First-principles data

With MS-B86bl, we obtain for a neutral Ir vacancy in IrNiSi (space group P4/nmm) (24-atom cell, from the pure elements) (remark: doubtful: it includes the strain energy of another functional's geometry) a ΔEf of 0.6 eV. Calculations on a neutral fluorine interstitial (F_i) in ZnCd2S2Se (space group P3m1, no. 156) (24-atom supercell, elemental reference states) with LDA (remark: doubtful: it includes the strain energy of another functional's geometry) yield a ΔEf of -2.1 eV. With LDA, we obtain for a neutral palladium-site vacancy (VPd) in SnPdU (space group P6_3/mmc, no. 194) (36-atom supercell, elemental reference states) (remark: doubtful: it includes the strain energy of another functional's geometry) a ΔEf of 1.9 eV. With optB88-vdW, we obtain for a neutral oxygen-site vacancy (VO) (site 2 of 2) in LaSrAs2O8 (space group I-4, no. 82) (24-atom supercell, elemental reference states) (remark: doubtful: it includes the strain energy of another functional's geometry) a ΔEf of -0.5 eV. Calculations on a neutral tellurium-site vacancy (VTe) (site 3 of 4) in Pb6SSeTe4 (space group P1, no. 1) (36-atom supercell, elemental reference states) with SevenNet-l3i5 (machine-learned potential) yield a ΔEf of 1.4 eV. With r2SCAN+rVV10, we obtain for a neutral scandium-site vacancy (VSc) (site 1 of 4) in AlIn2Sc5N8 (space group C222, no. 21) (48-atom supercell, elemental reference states) a ΔEf of 9.2 eV. Calculations on a neutral germanium-site vacancy (v_Ge) (next to 2 Ge and 8 Mo) in Mo4VGe3 (space group C2/c, no. 15) (32-atom supercell, elemental reference states) with HSE (remark: doubtful: it includes the strain energy of another functional's geometry) yield a ΔEf of 1.3 eV. Calculations on a neutral selenium antisite on the platinum site (SePt) (site 1 of 3) in ordered PtS0.8Se1.2 (space group P-3m1, no. 164) (45-atom supercell, elemental reference states) with BEEF-vdW (remark: doubtful: it includes the strain energy of another functional's geometry) yield a ΔEf of 1.6 eV.